1. single gas-phase pair of neutral Rb and Lu atoms, lowest-energy electronic solution found, head-on encounter, energy as E$_{CM}$: scalar-relativistic r2SCAN (remark: not checked against measurements) distance of closest approach (at 1000 eV) 0.683 Å, distance of closest approach (at 3000 eV) 0.505 Å